Calculated properties

crystal & space group & theory & result \\
\hline
Al3CuDy & I4mm & r2SCAN meta-GGA & ρ 5.68 g cm⁻³; E_compound − E_competing phases -5 meV atom⁻¹; D(EF) 0.24 per eV per atom \\
Sc5Os2In4 & Pbam & r²SCAN+rVV10 & ρ 7.91 g cm⁻³; E_compound − E_competing phases 69 meV atom⁻¹; energy of cohesion 4.93 eV/atom; D(EF) 0.57 per eV per atom \\
GaInN2 & I-42d & r²SCAN+rVV10 & ρ 6.67 g cm⁻³; E_compound − E_competing phases 31 meV atom⁻¹; energy of cohesion 4.22 eV/atom \\
MoTcAlB2 & Cmcm & r2SCAN meta-GGA & ρ 7.50 g cm⁻³; E_compound − E_competing phases 6 meV atom⁻¹; energy of cohesion 6.09 eV/atom; D(EF) 0.24 per eV per atom \\
Ba3GeO18Pb3Ti5 & Cm & r2SCAN meta-GGA & ρ 6.92 g cm⁻³; E_compound − E_competing phases 26 meV atom⁻¹; energy of cohesion 5.90 eV/atom \\
La4NiI3 & P-6m2 & r2SCAN meta-GGA & ρ 6.44 g cm⁻³; energy of cohesion 3.99 eV/atom; D(EF) 0.48 per eV per atom \\
Ba5FH12KORu2 & P4/m & r2SCAN meta-GGA & ρ 5.03 g cm⁻³; E_compound − E_competing phases 47 meV atom⁻¹; energy of cohesion 3.53 eV/atom \\
InPRh2 & Pmmn & r2SCAN meta-GGA & ρ 8.93 g cm⁻³; E_compound − E_competing phases -42 meV atom⁻¹; energy of cohesion 4.89 eV/atom; D(EF) 0.28 per eV per atom \\
Al2Bi2NaRbSb6 & Pmn2_1 & r²SCAN+rVV10 & ρ 5.52 g cm⁻³; E_compound − E_competing phases 17 meV atom⁻¹; energy of cohesion 2.86 eV/atom \\
Ge2Se3 & R-3m & r²SCAN+rVV10 & ρ 5.73 g cm⁻³; E_compound − E_competing phases 72 meV atom⁻¹; energy of cohesion 3.44 eV/atom; D(EF) 0.44 per eV per atom \\
IrSi3Tc & P-4c2 & r2SCAN meta-GGA & ρ 8.82 g cm⁻³; E_compound − E_competing phases 58 meV atom⁻¹; energy of cohesion 6.06 eV/atom \\
O4TaTi & Pc & r²SCAN+U & ρ 7.72 g cm⁻³ \\
BrOP & P2_12_12_1 & r²SCAN+rVV10 & ρ 3.11 g cm⁻³; E_compound − E_competing phases 116 meV atom⁻¹; energy of cohesion 3.70 eV/atom \\
Pt2Ag5H4 & Cmmm & r²SCAN+D4 & ρ 11.26 g cm⁻³; E_compound − E_competing phases 41 meV atom⁻¹; D(EF) 0.16 per eV per atom \\
CaO2SrTe2Zn2 & P3m1 & r2SCAN meta-GGA & ρ 5.04 g cm⁻³; E_compound − E_competing phases 69 meV atom⁻¹; energy of cohesion 3.92 eV/atom \\
PtHfO4 & Pnma & r2SCAN meta-GGA & ρ 8.93 g cm⁻³; E_compound − E_competing phases 140 meV atom⁻¹; energy of cohesion 5.97 eV/atom \\